First-principles data

Task: estimate the r2SCAN+rVV10 result for Sn₂TeSe (space group R3m, #160).
Answer: density 6.26 g/cm³, energy above competing phases 30 meV/atom and cohesive energy 3.39 eV/atom

Task: estimate the r2SCAN+rVV10 result for Ba₂Bi₁₂Te₂₁ (space group R3̄, #148).
Answer: net moment 0.00 μB per atom

Q: What does r2SCAN+rVV10 give for Ag2BeSiSe2S2 (space group Pc)?
A: The density is 4.83 g/cm³, the energy above competing phases is 54 meV/atom and the cohesive energy is 3.88 eV/atom.

Q: What does r²SCAN give for ScTi₂N₃ (space group Immm, #71)?
A: The net moment is 0.00 μB per atom.